DFT results

## FeCo2Ni2 [I4mm], Ru substituting for Co (next to 8 Co and 4 Fe), 1 in 18
MACE-MPA-0 (machine-learned potential) results
substitutional energy: 0.7 eV

## RhPt2In4 [C2/m]
DFT (PBEsol) results
average volume per atom: 20 Å³ per atom

## AlRhZrMg [F-43m], Si_Al center, sublattice concentration 1/8
DFT (PBEsol) results
calculated max. energy gap near E_F: 0.610 eV
calculated gap between the highest occupied and lowest unoccupied levels: 0.000 eV

## Sn4GeTe5 [R-3m], (11-20) surface, 6.6 Å film
r2SCAN meta-GGA results
remark: doubtful: the cells may differ in a second way, such as a distortion that only some of them made, so their differences needn't come from the stated change
E_vac − E_CBM: 4.3 eV

## CaThBr6 [Pmma], sheet, 1 layer
rVV10 results
remark: doubtful: a label or description may not fit the structure that was computed
ionization potential (IP): 6.5 eV

## K2SiP2 [Ibam]
DFT (PBEsol) results
Voigt–Reuss–Hill shear modulus: 13.39 GPa
Young's modulus E in the Hill approximation: 34.44 GPa
Poisson's ratio from the Hill-averaged bulk and shear moduli: 0.286
v_L (polycrystal): 4.603 km s⁻¹
S-wave velocity of the polycrystalline material: 2.520 km s⁻¹
elastic Debye temperature θ_D: 280.6 K

## InAg2BS4 [I-4]
MS0 results
remark: doubtful: it includes the strain energy of another functional's geometry
E_f: -0.4 eV/atom

## SrPtPdO6 [P312], (11-20) surface, 10.4 Å film
r2SCAN meta-GGA results
mean nearest-neighbor separation: 1.974 Å
height difference between the highest and lowest nuclei in the film: 9.931 Å
minimum atomic pair distance r_min: 1.816 Å